## electron-induced dipolar dissociation of gaseous Ti(NH2)2 into Ti(NH2)⁺ and NH2⁻
PBE0-D3(BJ)//ωB97X-D3(BJ) results
remark: not checked against measurements
thermochemical threshold Eth(0 K): 9.69 eV

## gas-phase dissociative ionization e⁻ + Zr(OMe) → Zr + OCH3⁺ (rearranged) + 2 e⁻
PBE0-D3(BJ)//ωB97X-D3(BJ) results
remark: not checked against measurements; an atom's spin-orbit lowering may be too small
thermochemical threshold Eth(0 K): 12.07 eV

## polar dissociation of an isolated InH(OH) molecule to In(OH)⁺ and H⁻ by electron impact
r2SCAN-D4//ωB97X-D3(BJ) results
remark: not checked against measurements
thermochemical threshold Eth(0 K): 9.29 eV

## dissociative electron ionisation of an isolated WH2Cl4 molecule giving neutral WHCl4, H⁺ and 2 outgoing electrons
B2GP-PLYP-D3(BJ)//ωB97X-D3(BJ) results
remark: not checked against measurements
thermochemical threshold Eth(0 K): 15.55 eV

## dissociative electron ionisation of an isolated C3H6 molecule giving neutral CH3CHCH, H⁺ and 2 outgoing electrons, parent molecule: propene
B2GP-PLYP-D3(BJ)//ωB97X-D3(BJ) results
remark: this method's mean absolute error is over its lab check's limit
thermochemical threshold Eth(0 K): 18.25 eV

## dissociative electron capture by MnH to give Mn + H⁻ in the gas phase
CCSD(T)//ωB97X-D3(BJ) results
remark: not checked against measurements; a ground state's spin is unsure
thermochemical threshold Eth(0 K): 0.84 eV

## dissociative electron ionisation of an isolated SrH2 molecule giving neutral SrH, H⁺ and 2 outgoing electrons
ωB97M-V//ωB97X-D3(BJ) results
remark: not checked against measurements
thermochemical threshold Eth(0 K): 15.97 eV

## the gas-phase ion-pair formation e⁻ + SiH3(SiMe3) → SiH2(SiMe3)⁺ + H⁻ + e⁻
CCSD(T)//ωB97X-D3(BJ) results
remark: not checked against measurements
thermochemical threshold Eth(0 K): 10.13 eV

## gas-phase dissociative electron attachment e⁻ + SiHEt3 → SiHEt2 + C2H5⁻
CCSD(T)//ωB97X-D3(BJ) results
remark: not checked against measurements
thermochemical threshold Eth(0 K): 3.94 eV

## the gas-phase dissociative ionization e⁻ + AlH(iPr) → AlH + iPr⁺ + 2 e⁻
r2SCAN-D4//ωB97X-D3(BJ) results
remark: not checked against measurements
thermochemical threshold Eth(0 K): 9.03 eV

## dissociative electron attachment to gas-phase MoCl2I yielding MoClI⁻ + Cl
PBE0-D3(BJ)//ωB97X-D3(BJ) results
remark: not checked against measurements
thermochemical threshold Eth(0 K): 1.28 eV

## dissociative electron attachment to gas-phase BH2(PH3) yielding BH(PH3)⁻ + H
PBE0-D3(BJ)//ωB97X-D3(BJ) results
remark: not checked against measurements
thermochemical threshold Eth(0 K): 3.68 eV

## the gas-phase dissociative electron attachment e⁻ + Ru(CO)4(OH2) → Ru(CO)4⁻ + H2O
PBE0-D3(BJ)//ωB97X-D3(BJ) results
remark: not checked against measurements
thermochemical threshold Eth(0 K): -1.65 eV

## gas-phase dissociative electron attachment e⁻ + Hf(tBu)Cl3 → HfCl3⁻ + tBu
ωB97M-V//ωB97X-D3(BJ) results
remark: not checked against measurements
thermochemical threshold Eth(0 K): 1.65 eV

## gas-phase dissociative ionization e⁻ + Ta(NtBu)F3 → TaF3 + NtBu⁺ (rearranged) + 2 e⁻
ωB97M-V//ωB97X-D3(BJ) results
remark: not checked against measurements
thermochemical threshold Eth(0 K): 11.71 eV

## dissociative electron attachment to gas-phase CF3OO forming O2⁻ and CF3, parent molecule: trifluoromethylperoxyl radical
PBE0-D3(BJ)//ωB97X-D3(BJ) results
remark: not checked against measurements
thermochemical threshold Eth(0 K): 1.25 eV